Computed values

orthorhombic MgCd$_{2}$ZnSe$_{4}$ (Pmm2, No. 25)
functional: r²SCAN
E$_{form}$: -0.9 eV per atom

monoclinic Ag$_{2}$Ga$_{2}$Te$_{3}$S (C2, No. 5)
functional: HSE06
E$_{form}$: -0.4 eV per atom

rhombohedral HfNbC$_{2}$ (R3m, No. 160)
functional: MS2
remark: doubtful: it includes the strain energy of another functional's geometry
E$_{form}$: -0.5 eV per atom

trigonal Pb$_{2}$SSe$_{2}$Te (P3m1, No. 156)
functional: HSE06
remark: doubtful: it includes the strain energy of another functional's geometry
E$_{form}$: -0.1 eV per atom